Simulation summary

first saddle point along the Sc–N bond-breaking path for ScCl2(H2O)-NHSc(OH)2(H2O) (ScN cluster model) + HF + H3O⁺ in water, 3 further explicit waters, etchant at 1 mol/L, its parts already together, a path on which the metal first binds the new group; at this point: Sc-F forms by ωB97M-V/SMD//B3LYP-D4 → Wiberg bond index of the Sc–N bond to the leaving group 0.45, central Sc atomic charge (IAO) 1.19 e, intrinsic atomic orbital (IAO) charge of the departing nitrogen -0.99 e, Sc-F Wiberg bond order (forming bond) 0.11
intermediate in the aqueous cleavage of the Sc-N bond of ScF2(H2O)-NHSc(OH)2(H2O) (a cluster model of ScN) by H2O2 (keeping its O-O bond), 3 further explicit waters, etchant at 1 mol/L, a path on which the metal first binds the new group; at this point: with the bond whole and a new group other than water on the metal by ωB97M-V/SMD//B3LYP-D4 → Wiberg bond index of the Sc–N bond to the leaving group 0.47, central Sc atomic charge (IAO) 1.42 e, intrinsic atomic orbital (IAO) charge of the departing nitrogen -0.99 e